DFT results

| formula | system | theory | distance from the Si atom to its nearest neighbour, F (charge 0) [Å] | displacement of the Si atom from the lattice site (charge 0) [Å] | distance from the Si atom to its nearest neighbour, Mg (charge -1) [Å] | displacement of the Si atom from the lattice site (charge -1) [Å] | distance from the Si atom to its nearest neighbour, Mg (charge -2) [Å] | displacement of the Si atom from the lattice site (charge -2) [Å] |
|---|---|---|---|---|---|---|---|---|
| rutile MgF2 | F-site Si (Si(F)) | DD-RSH-CAM | 1.90 | 0.85 | 2.33 | 0.57 | 2.40 | 1.22 |